Simulation summary

compound, case, method, result
isolated system of one neutral chlorine atom and one neutral copper atom, "lowest-lying state found, taken as positive with the positive pole at Cu", scalar-relativistic r²SCAN, μ(R = 1.1 Å) 2.14 D; μ(R = 1.2 Å) 2.48 D; μ(R = 1.3 Å) 2.73 D; μ(R = 1.4 Å) 2.93 D; μ(R = 1.5 Å) 3.12 D; μ(R = 1.6 Å) 3.32 D
gaseous ZrHF3, name: trifluorohydridozirconium, ωB97M-V without VV10//ωB97X-D3(BJ), magnitude of the dipole moment 0.01 D
gaseous GaF3(thf), thf: tetrahydrofuran, PBE0-D3(BJ), "magnitude of the dipole moment 7.16 D; ε_HOMO -9.35 eV; calculated HOMO/LUMO gap, ΔEH-L 8.66 eV; zero-point vibrational energy (ZPVE) 330.8 kJ mol⁻¹; S⦵(298 K) 441 J/(mol K); harmonic wavenumber of the most intense infrared absorption 692 1/cm"
gaseous TiCp(NEtMe)3, -, PBE0-D3(BJ), "magnitude of the dipole moment 0.40 D; ε_HOMO -5.60 eV; calculated HOMO/LUMO gap, ΔEH-L 4.88 eV; zero-point vibrational energy (ZPVE) 1093.7 kJ mol⁻¹; S⦵(298 K) 652 J/(mol K); harmonic wavenumber of the most intense infrared absorption 2974 1/cm"
isolated system of one neutral selenium atom and one neutral iodine atom, "lowest-lying state found, taken as positive with the positive pole at I", scalar-relativistic r²SCAN, μ(R = 0.3 Å) -1.76 D; μ(R = 0.35 Å) -2.43 D; μ(R = 0.4 Å) -1.37 D; μ(R = 0.45 Å) -2.45 D; μ(R = 0.5 Å) -0.24 D; μ(R = 0.6 Å) -0.04 D
gaseous Zn(iBu)Cl, -, PBE0-D3(BJ), "magnitude of the dipole moment 3.10 D; ε_HOMO -7.95 eV; calculated HOMO/LUMO gap, ΔEH-L 7.38 eV; zero-point vibrational energy (ZPVE) 321.4 kJ mol⁻¹; S⦵(298 K) 383 J/(mol K); harmonic wavenumber of the most intense infrared absorption 3095 1/cm"
gaseous BH2(NEtMe), name: (ethylmethylamino)borane, ωB97M-V without VV10//ωB97X-D3(BJ), magnitude of the dipole moment 2.01 D
gaseous SbI3, -, PBE0-D3(BJ), "magnitude of the dipole moment 1.47 D; ε_HOMO -7.50 eV; calculated HOMO/LUMO gap, ΔEH-L 4.80 eV; zero-point vibrational energy (ZPVE) 4.7 kJ mol⁻¹; S⦵(298 K) 388 J/(mol K); harmonic wavenumber of the most intense infrared absorption 199 1/cm"
gaseous ZrMe4, -, PBE0-D3(BJ), "magnitude of the dipole moment 0.00 D; ε_HOMO -7.39 eV; calculated HOMO/LUMO gap, ΔEH-L 6.67 eV; zero-point vibrational energy (ZPVE) 353.5 kJ mol⁻¹; S⦵(298 K) 427 J/(mol K); harmonic wavenumber of the most intense infrared absorption 543 1/cm"
gaseous Hf(N(CH3)2)3Cp, -, ωB97X-D3(BJ), permanent electric dipole moment (μ) 0.23 D
isolated system of one neutral ruthenium atom and one neutral tin atom, "lowest-lying state found, taken as positive with the positive pole at Sn", scalar-relativistic r²SCAN, μ(R = 0.35 Å) -0.93 D; μ(R = 0.4 Å) -2.52 D; μ(R = 0.45 Å) -2.68 D; μ(R = 0.5 Å) -3.48 D; μ(R = 0.6 Å) -1.12 D; μ(R = 0.7 Å) 1.45 D
gaseous AlF2(NH2), name: amidodifluoroaluminium, ωB97M-V without VV10//ωB97X-D3(BJ), magnitude of the dipole moment 2.50 D